Computed values

HgCd₂BeTe₄ [Pmm2] by GLLB-SC => hole mass (harmonic mean over directions) 0.217 m_e
SnHfSi2O8 [C2] by DFT (PBE) (remark: doubtful) => hole mass (harmonic mean over directions) 3.323 m_e
NiPtGe₂ [Pmn2₁] by revPBE => density of states within about 0.2 eV of the Fermi level 0.301 states/eV per atom
rhombohedral FeBiO₃, -2.25% equibiaxial strain in (0001) by hybrid DFT (HSE06) => net magnetic moment 0.00 μB per atom [experiment: FeBiO3 (perovskite): saturation moment per atom = 0.01 μB (in a saturating field, 5 K, weak ferromagnetism of canted antiferromagnet, epitaxial film, SQUID magnetometry)]
Ta₂O₅ [Pmm2], under biaxial strain of -3% in the (001) plane, other dimensions fixed by r2SCAN+rVV10 => mean electron effective mass 0.59 electron masses
ordered Ga₀.₅Al₀.₅Sb [R3m] by AM05 (remark: doubtful: the gap is so narrow that the bands may be inverted) => mean electron effective mass 0.03 electron masses
ZrHfCd₂O₆ [Fm3̄m] by SevenNet-l3i5 (machine-learned potential) => formation energy -2.17 eV per atom
Ru9Pt [P-6m2], at 1.5 GPa by SevenNet-l3i5 (machine-learned potential) => volume 14.1 Å³ per atom
Pb4SnSe5 [I4/mmm], +1.6% uniaxial strain along [001] by PET-OMAD-S (machine-learned potential) => volume 28.4 Å³ per atom
In2Ga2AlP5 [R3m], at 1.5 GPa by PBE+D3(BJ) => mean electron effective mass 0.11 electron masses
Ta₂Gd₂EuO₉ [I4/mmm] by PBE+U => net magnetic moment 1.50 μB per atom
2H-AlCuO₂ [P6₃/mmc] by PBE+D3 (remark: doubtful: it includes the strain energy of another functional's geometry) => energy relative to the P3m1 structure -498.2 meV/atom